Computed values

| Formula | Symmetry | Method | Softest optical mode frequency at q = 0 (negative if unstable) [cm-1] |
|---|---|---|---|
| Li₂SiSe₃ | Cc | PET-OMat-S+D3(BJ) (machine-learned potential) | 53.90 |
| Sn₃SeTe₂ | P-3m1 | AM05 | 20.16 |
| ordered Ga₀.₄Al₀.₆As₀.₈Sb₀.₂ | Imm2 | GGA-PBEsol | 48.01 |
| YB₂C | Pmma | PET-OMat-S (machine-learned potential) | 159.5 |